Calculated properties

Al2In2N2PAs (#25) | TM | volume: 17.6 Å³ per atom